DFT results

crystal; system; method; remark; thermodynamic threshold energy at 0 K [eV]
gas-phase ion-pair formation e⁻ + Ta(O)H(OiPr)2 → Ta(O)H(OiPr)⁻ + OiPr⁺ (rearranged) + e⁻; -; ωB97M-V//ωB97X-D3(BJ); not checked against measurements; 9.95
dissociative ionization of gaseous Ga(NCO) by electron impact yielding Ga⁺ + NCO + 2 e⁻; -; ωB97M-V//ωB97X-D3(BJ); not checked against measurements; 10.51
gas-phase dissociative electron attachment e⁻ + SH(OMe) → S(OMe) + H⁻; -; PBE0-D3(BJ)//ωB97X-D3(BJ); not checked against measurements; 2.56
the gas-phase dissociative ionization e⁻ + PH2(OMe) → PH(OMe)⁺ + H + 2 e⁻; -; PBE0-D3(BJ)//ωB97X-D3(BJ); not checked against measurements; 11.17
the gas-phase dissociative ionization e⁻ + CuH(dmap) → CuH + dmap⁺ (rearranged) + 2 e⁻; dmap: 1-dimethylamino-2-propoxo; ωB97M-V//ωB97X-D3(BJ); not checked against measurements; 7.43
gas-phase dissociative ionization e⁻ + GaHEt2 → GaEt2 + H⁺ + 2 e⁻; -; r2SCAN-D4//ωB97X-D3(BJ); not checked against measurements; 16.89
the gas-phase dissociative electron attachment e⁻ + SiFBr2I → SiFBr2⁻ + I; -; r2SCAN-D4//ωB97X-D3(BJ); not checked against measurements; 0.23
gas-phase reaction e + CH₃CHF → CH₃⁺ + CHF + 2e; parent molecule: 1-fluoroethyl radical; PBE0-D3(BJ)//ωB97X-D3(BJ); not checked against measurements; 14.05